{"compound": "monoclinic Cs₄Pt₂S₂TeSe", "space_group": "Cm", "system": "external pressure of 6 GPa", "method": "DFT-r2SCAN", "remark": "without LO-TO splitting", "highest optical phonon frequency at Γ [cm-1]": 334}
{"compound": "trigonal TiWSi₂C₄", "space_group": "P3m1", "method": "DFT-r2SCAN", "remark": "without LO-TO splitting", "highest optical phonon frequency at Γ [cm-1]": 777}
{"compound": "InGaAs2", "space_group": "Cm", "method": "SG4", "remark": "without LO-TO splitting", "highest optical phonon frequency at Γ [cm-1]": 249}
{"compound": "tetragonal OsGa₃", "space_group": "P4₂/mnm", "system": "-1.2% (001) biaxial strain", "method": "DFT-PBEsol", "remark": "without LO-TO splitting", "highest optical phonon frequency at Γ [cm-1]": 325}